First-principles data

DFT-LDA predicts that GeSi3 (space group C2/m) (at 2 GPa) has a calculated VBM–CBM gap of 0.4 eV.

HSE predicts that LaY4N5 (space group R-3m) (+1% biaxial strain in the (0001) plane) has a calculated VBM–CBM gap of 1.0 eV.

GGA-PBE gives orthorhombic Ba3B2As4 (space group P212121) (-2% biaxial strain in the (010) plane) a calculated VBM–CBM gap of 1.1 eV.

r²SCAN predicts that orthorhombic TiHfGe2O8 (space group C222) has a calculated VBM–CBM gap of 3.4 eV.